Calculated properties

crystal; space group; system; theory; remark; result
zincblende InAs; -; Mo_{In}, defect charge +1, spin moment 2 μ_B, concentration 1·10²⁰ cm⁻³, neglecting scattering by free electrons and holes; PBEsol (partly with r2SCAN force constants) + T-matrix and Boltzmann transport; "the same calculation in r2SCAN missed its lab check on dopants that give free carriers; leaves out scattering by the defect's spin or reorientation; the host's gap nearly or wholly closes in this functional"; "avg. phonon-defect scattering rate (ΔM only, f = 0.5 THz) 0.0021 ns⁻¹; avg. phonon-defect scattering rate (ΔM only, f = 1 THz) 0.069 ns⁻¹; avg. phonon-defect scattering rate (ΔM only, f = 1.5 THz) 1.6 ns⁻¹; avg. phonon-defect scattering rate (ΔM only, f = 2 THz) 1.9 ns⁻¹"
zincblende GaAs; F-43m; Cr_{Ga}, defect conc. 1E20/cm³, zero charge, 3 unpaired e⁻; r2SCAN + T-matrix and Boltzmann transport; "this method missed its lab check; leaves out scattering by the defect's spin or reorientation; rough, as its electronic state depends on the k-points"; "avg. phonon-defect scattering rate (ΔM only, f = 0.5 THz) 0.00071 ns⁻¹; avg. phonon-defect scattering rate (ΔM only, f = 1 THz) 0.013 ns⁻¹; avg. phonon-defect scattering rate (ΔM only, f = 1.5 THz) 0.10 ns⁻¹; avg. phonon-defect scattering rate (ΔM only, f = 2 THz) 0.73 ns⁻¹; avg. phonon-defect scattering rate (ΔM only, f = 3 THz) 3.5 ns⁻¹; avg. phonon-defect scattering rate (ΔM only, f = 4 THz) 0.55 ns⁻¹"
alpha-Al2O3; R-3c; Sc on Al's site, charge -1, 1 unpaired electron, no free-carrier scattering, 1e20 defects/cm³; HSE06 (partly with r2SCAN force constants) + T-matrix and Boltzmann transport; "the same calculation in r2SCAN missed its lab check on dopants that give free carriers; leaves out scattering by the defect's spin or reorientation"; "avg. phonon-defect scattering rate (ΔM only, f = 2 THz) 0.035 ns⁻¹; avg. phonon-defect scattering rate (ΔM only, f = 3 THz) 0.21 ns⁻¹; avg. phonon-defect scattering rate (ΔM only, f = 4 THz) 0.83 ns⁻¹; avg. phonon-defect scattering rate (ΔM only, f = 6 THz) 11 ns⁻¹; avg. phonon-defect scattering rate (ΔM only, f = 8 THz) 40 ns⁻¹; avg. phonon-defect scattering rate (ΔM only, f = 12 THz) 23 ns⁻¹"
beta-Ga2O3; C2/m; Bi on Ga's site, octahedral Ga site, neutral, 1e20 defects/cm³; HSE06 (partly with r2SCAN force constants) + T-matrix and Boltzmann transport; the same calculation in r2SCAN missed its lab check; "avg. phonon-defect scattering rate (ΔM only, f = 1.5 THz) 2.8 ns⁻¹; avg. phonon-defect scattering rate (ΔM only, f = 2 THz) 18 ns⁻¹; avg. phonon-defect scattering rate (ΔM only, f = 3 THz) 110 ns⁻¹; avg. phonon-defect scattering rate (ΔM only, f = 4 THz) 54 ns⁻¹; avg. phonon-defect scattering rate (ΔM only, f = 6 THz) 30 ns⁻¹"
sphalerite ZnSe; -; C_{Se}, q = -2, defect density 1×10²⁰ cm⁻³, without phonon-carrier scattering; r2SCAN + T-matrix and Boltzmann transport; this method missed its lab check on dopants that give free carriers; "avg. phonon-defect scattering rate (ΔM only, f = 0.5 THz) 0.018 ns⁻¹; avg. phonon-defect scattering rate (ΔM only, f = 1 THz) 0.30 ns⁻¹; avg. phonon-defect scattering rate (ΔM only, f = 1.5 THz) 1.8 ns⁻¹; avg. phonon-defect scattering rate (ΔM only, f = 2 THz) 7.8 ns⁻¹; avg. phonon-defect scattering rate (ΔM only, f = 3 THz) 26 ns⁻¹"
ZnInGaO4; R3m; Ca_{Ga}, modeled as ordered, q = -1 defects at 1E20/cm³, no phonon scattering by electrons or holes; HSE06 (partly with r2SCAN force constants) + T-matrix and Boltzmann transport; "the same calculation in r2SCAN missed its lab check on dopants that give free carriers; the real, disordered material conducts heat much less well"; "avg. phonon-defect scattering rate (ΔM only, f = 1.5 THz) 0.087 ns⁻¹; avg. phonon-defect scattering rate (ΔM only, f = 4 THz) 1.6 ns⁻¹"
MgO; Fm-3m; Pd on Mg's site, neutral, 2 unpaired electrons, 1e20 defects/cm³; HSE06 (partly with r2SCAN force constants) + T-matrix and Boltzmann transport; "the same calculation in r2SCAN missed its lab check; leaves out scattering by the defect's spin or reorientation"; "avg. phonon-defect scattering rate (ΔM only, f = 2 THz) 1.6 ns⁻¹; avg. phonon-defect scattering rate (ΔM only, f = 3 THz) 18 ns⁻¹; avg. phonon-defect scattering rate (ΔM only, f = 4 THz) 230 ns⁻¹; avg. phonon-defect scattering rate (ΔM only, f = 6 THz) 81 ns⁻¹; avg. phonon-defect scattering rate (ΔM only, f = 8 THz) 30 ns⁻¹; avg. phonon-defect scattering rate (ΔM only, f = 12 THz) 21 ns⁻¹"
α-Ge; -; Te_{Ge}, 1 × 10²⁰ cm⁻³ defects in the +1 charge state, 1 unpaired electron each, excluding scattering by free carriers; PBEsol (partly with r2SCAN force constants) + T-matrix and Boltzmann transport; "the same calculation in r2SCAN missed its lab check on dopants that give free carriers; leaves out scattering by the defect's spin or reorientation; from a small supercell, whose images affect the defect strongly; the host's gap nearly or wholly closes in this functional"; "avg. phonon-defect scattering rate (ΔM only, f = 0.5 THz) 0.0084 ns⁻¹; avg. phonon-defect scattering rate (ΔM only, f = 1 THz) 0.18 ns⁻¹; avg. phonon-defect scattering rate (ΔM only, f = 1.5 THz) 2.6 ns⁻¹; avg. phonon-defect scattering rate (ΔM only, f = 2 THz) 16 ns⁻¹; avg. phonon-defect scattering rate (ΔM only, f = 3 THz) 9.3 ns⁻¹; avg. phonon-defect scattering rate (ΔM only, f = 4 THz) 4.0 ns⁻¹"
β-Si3N4; -; P_{Si}, 1×10²⁰ cm⁻³ defects in the -3 charge state, P displaced on relaxation into an interstitial–vacancy-like pair, without phonon–carrier scattering; PBEsol (partly with r2SCAN force constants) + T-matrix and Boltzmann transport; "the same calculation in r2SCAN missed its lab check on dopants that give free carriers; this method makes the pure crystal's conductivity far too high"; "avg. phonon-defect scattering rate (ΔM only, f = 2 THz) 0.0017 ns⁻¹; avg. phonon-defect scattering rate (ΔM only, f = 3 THz) 0.011 ns⁻¹; avg. phonon-defect scattering rate (ΔM only, f = 4 THz) 0.026 ns⁻¹; avg. phonon-defect scattering rate (ΔM only, f = 6 THz) 0.21 ns⁻¹; avg. phonon-defect scattering rate (ΔM only, f = 8 THz) 0.62 ns⁻¹; avg. phonon-defect scattering rate (ΔM only, f = 12 THz) 0.85 ns⁻¹"
rutile SnO2; -; Fe_{Sn}, defect charge -1, spin moment 5 μ_B, concentration 1·10²⁰ cm⁻³, neglecting scattering by free electrons and holes; r2SCAN + T-matrix and Boltzmann transport; "this method missed its lab check on dopants that give free carriers; leaves out scattering by the defect's spin or reorientation"; "avg. phonon-defect scattering rate (ΔM only, f = 1.5 THz) 0.21 ns⁻¹; avg. phonon-defect scattering rate (ΔM only, f = 2 THz) 0.72 ns⁻¹; avg. phonon-defect scattering rate (ΔM only, f = 3 THz) 4.5 ns⁻¹; avg. phonon-defect scattering rate (ΔM only, f = 4 THz) 22 ns⁻¹; avg. phonon-defect scattering rate (ΔM only, f = 6 THz) 42 ns⁻¹; avg. phonon-defect scattering rate (ΔM only, f = 8 THz) 36 ns⁻¹"
bixbyite In2O3; -; Zn_{In}, site In (C2), neutral defect, 1 unpaired electron, N_def = 1×10²⁰/cm³; r2SCAN + T-matrix and Boltzmann transport; "this method missed its lab check; leaves out scattering by the defect's spin or reorientation; the change in the bonds probably reaches beyond the atoms calculated; sensitive to a small gap between the defect's levels"; "avg. phonon-defect scattering rate (ΔM only, f = 0.5 THz) 0.0029 ns⁻¹; avg. phonon-defect scattering rate (ΔM only, f = 1 THz) 0.044 ns⁻¹; avg. phonon-defect scattering rate (ΔM only, f = 1.5 THz) 0.22 ns⁻¹; avg. phonon-defect scattering rate (ΔM only, f = 2 THz) 0.72 ns⁻¹; avg. phonon-defect scattering rate (ΔM only, f = 3 THz) 4.2 ns⁻¹; avg. phonon-defect scattering rate (ΔM only, f = 4 THz) 17 ns⁻¹"